Simulation summary

Crystal & Space group & Case & Functional & Remark & Result \\
\hline
amorphous oxide of Ga and Zn in the atomic ratio 2:1 & - & Ga atom (neighbours O at 1.82, 1.90 and 1.91 Å; H at 1.58 Å; nearest metal Ga at 3.23 Å; 1.58 Å from the defect) at an O vacancy holding two H (charge 0; as two H on metals; the missing O was bonded to 3 Ga; nearest metals Ga at 1.9 Å, Ga at 2.0 Å, Ga at 2.4 Å, Ga at 3.3 Å and Ga at 3.4 Å) & HSE06 ΔSCF on r2SCAN geometries & not checked against measurements; a learned potential made the glass & Ga 2p binding energy relative to the average for gallium in the defect-free film 0.37 eV \\
(0001) surface of β-Si$_3$N$_4$ with NH$_2$ and NH coverages of 6.0 and 6.0 nm⁻² & - & surface N atom (bonded to 2 H and Si, and to In of the adsorbate; donating an H bond to N; level with the adsorbate-free surface's top heavy atom) beside intact adsorbed InMe3, coverage 0.67 per nm² & PBEsol ΔSCF on r2SCAN+rVV10 geometries & its lab check passed, but had no case like this & nitrogen 1s ionisation energy referred to the adsorbate-free surface's vacuum level after calibration against a single measured line 402.37 eV; binding energy offset of the nitrogen 1s photoemission peak from the substrate's own peak 1.82 eV \\
InGaZnO$_4$ (amorphous, low density, 5.24 g/cm³) & - & O atom (bonded to 1 Ga and 2 Zn at 1.87 to 1.91 Å), defect-free, quenched sample 4 & HSE06 on r2SCAN geometries & such values missed their lab check; a learned potential made the glass & ¹⁷O quadrupolar coupling constant C_Q 5.14 MHz \\
unsupported (011) nanosheet comprising 8 cationic layers of m-Hf$_{0.5}$Zr$_{0.5}$O$_2$ (P21/c) & - & Hf and Zr in alternate planes, with 3 H2O taken up on each face per 38 Å² cell & r2SCAN+rVV10 & not checked against measurements; sensitive to the arrangement of H & average bond length d$_{avg}$ in cation layer 7 counted from the side where the vacuum level is higher 2.120 Å; average bond length d$_{avg}$ in cation layer 8 counted from the side where the vacuum level is higher 2.133 Å \\
ligand exchange [Ba(H$_2$O)$_9$]²⁺ + C$_4$H$_4$O$_6$²⁻ ⇄ [Ba(C$_4$H$_4$O$_6$)(H$_2$O)$_7$]⁰ + 2 H$_2$O in aqueous medium & - & ligand, in any protonation state: L-tartrate & r2SCAN-D4/SMD//B3LYP-D4 with no outer waters & the same calculation in ωB97M-V/SMD missed its lab check; the method's mean absolute error on like measurements is 8.8 log units & common logarithm of the equilibrium binding constant at 25 °C 2.5 \\
amorphous mixed oxide of indium, gallium and zinc in the atomic proportions 4:2:3 & - & Ga atom (bonded to 4 O; 3.65 Å from the defect) at an O vacancy holding one H (charge -1; as H on metal; the missing O was bonded to 2 In and 1 Ga; nearest metals Ga at 1.7 Å, In at 2.1 Å, Zn at 2.7 Å, In at 3.4 Å and Zn at 3.5 Å) & r²SCAN & not checked against measurements; a learned potential made the glass; it may ionize in a larger cell; metals trap two of the electrons, and in HSE06 such forms are almost never as stable as charge +1; includes a lasting rearrangement of the glass; without the cell's charged background, about 0.2 eV higher per unit of positive charge; with the core hole its sign may differ & initial-state Ga 1s core-level binding energy shift relative to the Ga average in the defect-free film 0.22 eV; ΔE$_B$(Ga 1s, initial state) with respect to the same site in the defect-free cell 0.03 eV \\
aqueous [Co(H2O)6]³⁺ & - & octahedral, singlet & B3LYP-D4/C-PCM with no outer waters & - & Co–OH₂ distance 1.911 Å \\
amorphous GeS2 & - & reaction Ge-S + HF → Ge-F + H-S of one molecule with one Ge-S bond, at one 2.23 Å bond picked as typical, with the attacked Ge bonded to 4 S, and the leaving S to 2 Ge at an angle of 109° to the bond, with the molecule beside it, before it reacts & r2SCAN+rVV10 & a learned potential made the glass & Bader atomic charge Q of the attacked germanium centre 1.39 e; q$_{Bader}$(leaving S) -0.72 e; Bader charge on the F atom of the molecule -0.79 e; net Bader charge on the transferring H 0.72 e \\
α-cristobalite SiO$_2$(101) with a single-silanol density of 4.9 nm⁻² & - & band of the antisymmetric Zr-Cl stretch of Cl bonded to Zr (one mode per cell) at the reacting site after the step Hf-O-H* + ZrCl4 → Hf-O-ZrCl3* + HCl (earlier: HfCl4 binds at O-H and loses Cl as HCl, then H2O replaces the grafted group's Cl with OH, releasing HCl (three times)), 1.6 nm² cell & rev-vdW-DF2 & such values missed their lab check in r2SCAN+rVV10; the product may have lower forms & harmonic wavenumber 401 1/cm \\
p(2×1)-O/Mo(110) (0.5 ML, threefold hollow) & - & Mo atom (bonded to 6 F) of intact adsorbed MoF6, coverage 0.89 per nm² & r2SCAN ΔSCF on r2SCAN+rVV10 geometries & not checked against measurements; partly dissociated, with a bond stretched by over 18%; at best metastable, as a reacted form is lower; a bond of the surface opens; about the mean of a spin-split line; less sure for a transition metal in a compound & E$_B$(Mo 3d5/2) + Φ(adsorbate-free surface) − E$_B$(Mo 3d5/2 of Mo bonded to 6 F in gas-phase MoF$_6$) -9.17 eV; molybdenum 3d5/2 chemical shift (initial-state part, relative to molybdenum bonded to 6 F in MoF$_6$ vapour, after adding the work function of the surface without adsorbates) -4.53 eV; relaxation contribution to the Mo 3d5/2 chemical shift relative to Mo bonded to 6 F in the free MoF$_6$ molecule, after addition of the adsorbate-free substrate's work function -4.64 eV \\
P-doped silica glass (PSG, atomic P/Si = 1/8, Si$_{32}$P$_4$O$_{74}$ supercell) & - & one HF molecule, at one cell's lowest site, centred 2.43 Å from the nearest atom of the undisturbed glass, closest contact H to O 1.53 Å & rev-vdW-DF2 on r2SCAN+rVV10 geometries & not checked against measurements; the glass is a bond-switching model & incorporation energy relative to the isolated gas species (negative if bound) -0.67 eV \\
the gas-phase dissociation OsO2F⁺ → OsOF + O⁺ & - & - & ωB97M-V//ωB97X-D3(BJ) & not checked against measurements & D(0 K) 9.26 eV \\
reaction Ru(Me-amd)* → Ru(CH3NC(CH2)NCH3)* + H* on Ru(10-11) & - & Me-amd: N,N'-dimethylacetamidinate & r2SCAN+rVV10//rev-vdW-DF2 & this method puts whole depositions too far uphill & reaction energy E$_{rxn}$, non-interacting separate adsorbates -0.39 eV \\
a shorted capacitor of tetragonal (P4mm) PbTiO3 (001) between Ag(001) electrodes & - & 17 cation planes thick, ending in TiO2, fcc Ag strained to fit the film, abrupt single-domain model & PBEsol on r2SCAN+rVV10 geometries & the same calculation in r2SCAN+rVV10 missed its lab check; the electrode is strained by up to 5.0%; carriers spilled into the film in r2SCAN+rVV10, so barriers and fields reflect a pinned band edge, not the interface; includes any change in the interface's bonding & Φ$_n$(P away from electrode) − Φ$_n$(P toward electrode) 1.09 eV \\
α-In$_2$Se$_3$-type In$_2$S$_3$ monolayer & - & at -1% biaxial strain, uniform polarization reversal at fixed lattice & DFT-LDA & not checked against measurements & switching barrier 20.52 meV per 5-atom cell \\
HfN & Fm$\bar{3}$m & interstitial O atom, under 1 bar of O2, if no compound forms & PBEsol on rescaled r2SCAN geometries & not checked against measurements & log₁₀ solubility of O (O/host atomic ratio) at 400 °C -3.1; log₁₀ solubility of O (O/host atomic ratio) at 800 °C -3.8 \\